{"compound": "amorphous Al₂O₃ with 7.2 OH/nm²", "system": "pinacolborane adsorbed, A = 1.11 nm², P = 10 Pa", "method": "transition-state theory on ωB97M-V//r2SCAN+rVV10", "remark": "not checked against measurements; includes a surface proton's move; one patch of a glass that a learned potential made; the slab has a lower form", "log₁₀ of the equilibrium fractional surface coverage of the undissociated molecule at 250 °C, reactions excluded": -1.9}
{"compound": "amorphous SiBCN with 8% H (modelled as Si28B24N54C8H10)", "system": "one H2O molecule, at one cell's bottleneck, in a ring of 3 Si, 4 B, 1 C and 6 N atoms, centred 1.63 Å from the nearest atom of the undisturbed glass, closest contact H to N 1.64 Å, at the transition state", "method": "r2SCAN+rVV10", "remark": "the glass is a bond-switching model; for the intact gas, which may also react with the glass", "7th highest harmonic frequency from the guest-only partial Hessian [1/cm]": 410, "8th highest harmonic frequency from the guest-only partial Hessian [1/cm]": 290}
{"compound": "monoclinic HfO₂", "space_group": "P2₁/c", "system": "Auᵢ defect, N↑ − N↓ equivalent to 0 μB at q = +3 and 1 μB at q = +2", "method": "r2SCAN + one-dimensional multiphonon theory with HSE06 coupling", "remark": "one charge is never the lowest (negative U); from an extrapolated curve; other routes probably dominate; such values missed their lab check badly, and real capture can be far faster", "direct MPE electron capture cross section at room temperature (initial charge +3) [cm²]": 1.1e-24}
{"compound": "Ta₃N₅ in the amorphous state", "system": "reaction Ta-N + HF → Ta-F + H-N of one molecule with one Ta-N bond, for one 2.16 Å bond chosen as representative, with 7 N around the Ta under attack and 4 Ta around the leaving N, at 101°, 102° and 138° to the bond", "method": "PBE0-D3(BJ) on r2SCAN+rVV10 geometries", "remark": "a learned potential made the glass", "theoretical band gap at Γ of the host cell before the molecule is added [eV]": 3.05}
{"compound": "rock-salt TiC", "space_group": "Fm-3m", "system": "O interstitial migration, path: the lowest for long-range travel", "method": "DFT (PBEsol)", "remark": "not checked against measurements", "energy barrier to migration with the cell volume changed hydrostatically by -1.5% [eV]": 4.378, "energy barrier to migration with the cell volume changed hydrostatically by +1.5% [eV]": 4.268, "hopping barrier for (001) biaxial strain of -2% [eV]": 4.446, "hopping barrier for (001) biaxial strain of +2% [eV]": 4.209, "migration energy at -1% strain under uniaxial stress along [100] [eV]": 4.344, "migration energy at +1% strain under uniaxial stress along [100] [eV]": 4.298}
{"compound": "InMe3 adsorbed on TiN(111), with a full layer of O in the places of the next N", "system": "coverage 1.08 per nm², reacted: split into InC2H6 (on O) and CH3 (on Ti), 1 In-C bond opened", "method": "r2SCAN+rVV10", "remark": "not checked against measurements; an idealized termination; other products may be lower", "reactive adsorption energy from the gas (negative if exothermic) [eV]": -1.43}
{"compound": "aqueous conversion of [In(C7H3NO4)(H2O)4]⁺ (pentagonal bipyramidal, singlet, ligand bound by 2 carboxyl O and 1 ring N) to [In(C7H3NO4)(H2O)3]⁺ (octahedral, singlet, ligand bound by 2 carboxyl O and 1 ring N)", "system": "balanced by liquid water; ligand, in any protonation state: dipicolinate", "method": "PBE0-D3(BJ)/SMD//B3LYP-D4 with no outer waters", "remark": "not checked against measurements", "ΔG°(25 °C) [kJ mol⁻¹]": 6.7}
{"compound": "gaseous In(OMe)", "system": "name: methoxoindium", "method": "ωB97M-V//ωB97X-D3(BJ)", "contribution of oxygen 2p atomic orbitals to the molecular orbital that loses an electron on vertical ionization [%]": 54, "contribution of indium 5s atomic orbitals to the molecular orbital that loses an electron on vertical ionization [%]": 23, "contribution of hydrogen 1s atomic orbitals to the molecular orbital that loses an electron on vertical ionization [%]": 9, "contribution of indium 5p atomic orbitals to the molecular orbital that loses an electron on vertical ionization [%]": 8, "RMS radius of the orbital vacated by vertical ionization [Å]": 1.9}
{"compound": "InGaZnO₄ in the amorphous state", "system": "Zn atom (bonded to 4 O; 3.93 Å from the defect) at an O vacancy holding one H (charge -1; as H on metal; the missing O was bonded to 3 In and 1 Ga; nearest metals In at 2.1 Å, In at 2.3 Å, Ga at 2.4 Å, In at 2.6 Å and Ga at 3.7 Å)", "method": "HSE06 on r2SCAN geometries", "remark": "such values missed their lab check; a learned potential made the glass; metals trap two of the electrons, and in HSE06 such forms are almost never as stable as charge +1", "⁶⁷Zn C_Q [MHz]": -18.3}
{"compound": "a-SiCN:H (39 at.% H, Si₃₆N₂₂C₂₈H₅₄)", "system": "reaction Si-CH3 + H2S → Si-SH + CH4 of one molecule with one Si-CH3 bond, one bond chosen for product stability, 1.87 Å long, coordination 2 N + 2 C at the attacked Si and 3 H + 1 Si at the leaving C, angles to the bond at that C 109°, 110°, 114°", "method": "r2SCAN+rVV10", "remark": "this method missed its lab check on reaction energies; the glass is a bond-switching model", "reaction energy E_rxn (w.r.t. the isolated molecule and bare glass, by-product outgassed, negative if downhill) [eV]": -1.04}
{"compound": "one Pt atom filling a single Si vacancy in the top atomic layer of the Si-terminated (021) facet of ZrSi₂", "system": "axes c < a < b", "method": "r2SCAN+rVV10 on rescaled rev-vdW-DF2 geometries", "remark": "the same calculation in rev-vdW-DF2 missed its lab check on pure metals", "energy to replace one silicon atom with platinum using the elemental solids as reservoirs [eV]": 0.13, "segregation energy E_seg with respect to the same type of site at a depth of 5.6 Å (negative if this site is favoured) [eV]": -0.23}
{"compound": "one CH4 molecule on free-standing pristine hexagonal bilayer SiO2", "system": "in its well within the opening", "method": "HSE06-D3(BJ) on r2SCAN+rVV10 geometries", "theoretical band gap at Γ for a periodic sheet of 84 atoms [eV]": 7.43}
{"compound": "rutile SnO₂", "system": "H_O defect, charge state +1, free-carrier scattering neglected, defect concentration 1 × 10²⁰ cm⁻³", "method": "PBEsol (partly with r2SCAN force constants) + T-matrix and Boltzmann transport", "remark": "the same calculation in r2SCAN missed its lab check on dopants that give free carriers; the defect's scattering is probably a little low; rough, as a distortion around the defect is nearly unstable", "average phonon-defect scattering rate at 1.5 THz [ns⁻¹]": 19, "average phonon-defect scattering rate at 2 THz [ns⁻¹]": 130, "average phonon-defect scattering rate at 3 THz [ns⁻¹]": 49, "average phonon-defect scattering rate at 4 THz [ns⁻¹]": 40, "average phonon-defect scattering rate at 6 THz [ns⁻¹]": 40, "average phonon-defect scattering rate at 8 THz [ns⁻¹]": 43}
{"compound": "isolated neutral Pd–Pd diatomic system", "system": "lowest electronic state found, unrestricted calculation", "method": "scalar-relativistic MP2", "remark": "unlike r2SCAN's", "N↑ − N↓ at 0.8 Å separation": 2, "N↑ − N↓ at 1.8 Å separation": 0.00, "N↑ − N↓ at 2 Å separation": 0.00}
{"compound": "electron-induced ion-pair dissociation of gaseous AlH₃(C₂H₄) into C₂H₄⁺ and AlH₃⁻", "method": "B2GP-PLYP-D3(BJ)//ωB97X-D3(BJ)", "remark": "not checked against measurements", "reaction threshold energy from thermochemistry at 0 K [eV]": 10.41}
{"compound": "C lattice diffusion in bcc W", "method": "DFT (r2SCAN)", "remark": "this method missed its lab check", "E(substitutional C) − E(most stable C state there) [eV]": 1.44, "energy difference between interstitial C and the most stable state of C there [eV]": 0.00}
{"compound": "B-Ta₂O₅", "system": "Sc_Ta defect", "method": "hybrid DFT (HSE06)", "remark": "less sure for a partly filled d or f shell; the host's gap is unsure", "(0/2-) transition level above the valence band [eV]": 1.17, "(0/2-) transition level below the conduction band [eV]": 3.59}
{"compound": "gaseous WCl5(C2H4)", "method": "PBE0-D3(BJ)", "closest W-Cl separation between the central atom and its ligands [Å]": 2.249, "longest W–Cl coordination distance at the W center [Å]": 2.322, "R(W-C), central atom-ligand [Å]": 2.638, "central W atomic charge from intrinsic atomic orbitals [e]": 1.26, "Bader charge of the central W atom [e]": 2.32}
{"compound": "β-Si₃N₄(0001) covered with NH₂ (6.0 nm⁻²) and NH (6.0 nm⁻²)", "system": "band of the Si-N stretch of NH2 bonded to Si (mixed with the motion of the slab's own bonds; one mode per cell) at the reacting site after the step N-H* + Hf(NMe2)4 → N-Hf(NMe2)3* + HNMe2, cell area 1.5 nm²", "method": "DFT (PBEsol)", "remark": "the product may have lower forms", "average bond length for the stretching mode [Å]": 1.715}
{"compound": "Ru", "space_group": "P6₃/mmc", "system": "free-standing 1.15 nm diameter [10-10] nanowire, longitudinal transport at 300 K, 36 atoms per period, from projections onto atom-centered spheres", "method": "DFT (r2SCAN)", "remark": "magnetic here, unlike the bulk, perhaps spuriously; functionals differ widely on its moments", "relative contribution of under-coordinated atoms to the ballistic conductance [%]": 74.0}
{"compound": "(001)-oriented monoclinic HfO₂ between (001)-oriented Ti₃AlC electrodes", "system": "Al atom (bonded to 8 Ti at 2.65 to 2.84 Å; in the electrode's outer plane) in a stack", "method": "DFT (r2SCAN)", "remark": "one small model of the interface; the stack's own moments are left out", "Al Bader charge (ground state) [e]": -1.22}
{"compound": "surface reaction TaF₅* + H* → TaF₄* + HF* on the Si-terminated TaSi₂(10-12) surface", "method": "harmonic transition-state theory on optB88-vdW//rev-vdW-DF2", "remark": "the same calculation in rev-vdW-DF2 missed its lab check on barriers; the barrier may be too low, as DFT didn't follow the whole path", "log₁₀(k_1/s⁻¹), forward step, per site with θ = 1 for each adsorbed reactant, T = 200 °C": -5.5, "log₁₀(k_1/s⁻¹), forward step, per site with θ = 1 for each adsorbed reactant, T = 300 °C": -2.2, "log₁₀(k_1/s⁻¹), forward step, per site with θ = 1 for each adsorbed reactant, T = 400 °C": 0.1, "log10 of the reverse rate constant in s⁻¹ at 300 °C, per site at unit coverages": 6.3}
{"compound": "near-interface oxygen vacancy in a-Al₂O₃/a-In₃GaZn₂O₈", "system": "z = 4.2 Å into a-Al₂O₃ (z = 0 at interface 2), bonding neighbors: 3 Al", "method": "hybrid DFT (HSE06)", "remark": "one site in one model; one charge is only metastable; this method missed its lab check; includes rebonding", "vertical transition level relative to the a-In₃GaZn₂O₈ valence band maximum, q = 0 → +1 [eV]": 1.10, "Franck-Condon shift in the final state of the 0 → +1 charge transition [eV]": 2.16, "configuration-coordinate difference ΔQ between the +1 and 0 charge states [amu^½ Å]": 9.6}
{"compound": "indium aluminum nitride InAl₇N₈", "space_group": "Cm", "system": "Sn_In defect, ordered compound, μ_i set to the pure elements", "method": "rev-vdW-DF2 with HSE06 band edges", "remark": "not checked against measurements", "defect formation energy at mid-gap [eV]": -0.08, "thermodynamically stable charge state at E_F = E_VBM + E_g/2 [e]": 1}
{"compound": "BCl₃ on the clean Ta-terminated (0001) surface of θ-TaN", "system": "adsorbed as the whole molecule, 1.12 per square nanometre", "method": "r2SCAN+rVV10", "remark": "the surface is metastable, as it has a lower form; at best metastable, as a reacted form is lower in r2SCAN+rVV10", "shortest Cl_ads–Ta_surf bond distance [Å]": 2.54, "shortest B_ads–Ta_surf bond distance [Å]": 2.54, "largest Δd(B-Cl) on adsorption [Å]": 0.155}
{"compound": "an isolated pair of neutral Nb and Ba atoms", "system": "lowest electronic state found, head-on collision, by centre-of-mass energy", "method": "scalar-relativistic PBE0", "remark": "not checked against measurements", "minimum internuclear distance at a collision energy of 1 eV [Å]": 2.124, "minimum internuclear distance at a collision energy of 3 eV [Å]": 1.981, "minimum internuclear distance at a collision energy of 10 eV [Å]": 1.773, "minimum internuclear distance at a collision energy of 30 eV [Å]": 1.537, "minimum internuclear distance at a collision energy of 100 eV [Å]": 1.248, "minimum internuclear distance at a collision energy of 300 eV [Å]": 0.976}
{"compound": "Yb-doped antipolar orthorhombic Pbca ZrO₂ with 18.8% Yb on the cation sites and 4.69% charge-compensating O vacancies on the O sites", "system": "zero pressure, one Zr₂₆Yb₆O₆₁ SQS", "method": "r2SCAN+rVV10", "remark": "a more distorted form of the stress-free antipolar phase is lower", "mean net Bader charge of Yb [e]": 2.21, "mean net Bader charge of Zr [e]": 2.68, "mean net Bader charge of O [e]": -1.36}
{"compound": "Mo", "space_group": "Im-3m", "system": "free-standing 0.67 nm thick (110) film, thickness: 3 atomic layers, top-side adsorbate: ordered F at 7.1 atoms/nm², temperature: 300 K, transport direction: [1-1-1]", "method": "PBEsol on rescaled r2SCAN geometries", "remark": "not checked against measurements", "ballistic electrical conductance per unit width with a rigid -0.2 eV shift of the Fermi level [G₀/nm]": 10.9, "ballistic electrical conductance per unit width with a rigid -0.1 eV shift of the Fermi level [G₀/nm]": 9.20, "ballistic electrical conductance per unit width with a rigid +0.1 eV shift of the Fermi level [G₀/nm]": 9.38, "ballistic electrical conductance per unit width with a rigid +0.2 eV shift of the Fermi level [G₀/nm]": 10.8}
{"compound": "clean bixbyite In₂O₃(111)", "system": "reaction InCl3* + CH3CN(g) → InCl3(CH3CN)* at a top In atom (originally bonded to 5 O), 1.78 nm² surface cell", "method": "HSE06-D3(BJ)//r2SCAN+rVV10", "remark": "not checked against measurements; a state may be metastable; the last uptake includes an O atom's return to its site", "energy of reaction for ligand uptake [eV]": -0.71}
{"compound": "single N-for-O substitution in an amorphous oxide with cation composition In:Ga:Zn = 3:1:2", "system": "O site, original bond lengths Zn–O 1.93 Å, In–O 2.17 Å, Zn–O 2.22 Å, In–O 2.26 Å, E_F at the CBM, referenced to ½N₂ and ½O₂", "method": "HSE06 (relaxed in HSE06)", "remark": "a learned potential made the glass; not checked against measurements, and a related check on crystals missed; one site in one model", "charged-state formation energy (q = +1) [eV]": 5.29, "charged-state formation energy (q = 0) [eV]": 4.79, "charged-state formation energy (q = -1) [eV]": 4.37}
{"compound": "solid Cu2(C8H18Si2)2(C2O4) (C8H18Si2 has SMILES C[Si](C)(C)C#C[Si](C)(C)C, C2O4 has SMILES O=C([O-])C(=O)[O-])", "system": "C2/c molecular crystal with 2 formula units in the primitive unit cell", "method": "r2SCAN+rVV10//rev-vdW-DF2", "remark": "the same calculation in rev-vdW-DF2 missed its lab check on differences between like compounds", "E_sub (no ZPE or thermal corrections) [kJ mol⁻¹]": 186.0, "sublimation enthalpy at 298 K, estimated as the static lattice energy magnitude minus 2RT [kJ mol⁻¹]": 181.0}
{"compound": "water-induced Si–Si bond scission in the Si(OH)₃-SiH₃ cluster model of silicon in aqueous solution", "system": "1 further explicit water, in pure water, associative path", "method": "ωB97M-V/SMD//B3LYP-D4", "remark": "this method missed its lab check", "ΔG‡ component at 25 °C from the electronic energy in vacuum [kJ mol⁻¹]": 157.8, "implicit solvation contribution to the free energy barrier at 25 °C [kJ mol⁻¹]": -80.2, "ΔZPE‡ at 25 °C [kJ mol⁻¹]": 0.0, "thermal enthalpy contribution to ΔG‡ at 25 °C [kJ mol⁻¹]": -2.2, "entropic barrier −TΔS‡ at 25 °C [kJ mol⁻¹]": 37.1}